BaZn(SO4)2 (P-3); DFT (r2SCAN); calculated least direct gap 6.36 eV
NiMn3O8 (R-3m); hybrid DFT (HSE06); calculated least direct gap 2.90 eV
Ca2VO4 (I-42d); hybrid DFT (HSE06); calculated least direct gap 2.84 eV
Rb2NaMnO4 (P21/m); hybrid DFT (HSE06); calculated least direct gap 3.67 eV
SrNdAl3O7 (Cmm2); hybrid DFT (HSE06) (remark: 4f levels left out); calculated least direct gap 6.22 eV
Ag3Cd2RuO6 (C2/m); hybrid DFT (HSE06); calculated least direct gap 1.69 eV
PbCuAs2O7 (P21/c); r²SCAN+U; calculated least direct gap 2.41 eV; calculated band gap with spin-orbit coupling 2.37 eV
C6H13InO3 (P1); hybrid DFT (HSE06); calculated least direct gap 5.30 eV; calculated band gap with spin-orbit coupling 5.25 eV
Na2AsBr5 (C2); hybrid DFT (HSE06); calculated least direct gap 2.51 eV; calculated band gap with spin-orbit coupling 2.40 eV
KGdSe4 (P4/nbm); hybrid DFT (HSE06); calculated least direct gap 2.24 eV
Li6Ru2O7 (P-1); hybrid DFT (HSE06); calculated least direct gap 0.99 eV
CuScSnSe3 (Pnma); hybrid DFT (HSE06); calculated least direct gap 2.11 eV; calculated band gap with spin-orbit coupling 1.96 eV; calculated least direct gap with spin-orbit coupling 2.02 eV
Sr2FeAs2O6 (C2/m); hybrid DFT (HSE06); calculated least direct gap 3.29 eV
TiNb3O6 (R-3); GW (G₀W₀@r²SCAN); calculated least direct gap 1.39 eV; quasiparticle weight at valence top 0.72; quasiparticle weight at conduction bottom 0.70; calculated band gap with spin-orbit coupling 1.25 eV; calculated least direct gap with spin-orbit coupling 1.39 eV
SrSn3Br8 (R-3m); hybrid DFT (HSE06); calculated least direct gap 3.16 eV; calculated band gap with spin-orbit coupling 2.86 eV; calculated least direct gap with spin-orbit coupling 3.09 eV
Pb4SeCl6 (Cm); hybrid DFT (HSE06); calculated least direct gap 2.88 eV; calculated band gap with spin-orbit coupling 2.33 eV; calculated least direct gap with spin-orbit coupling 2.47 eV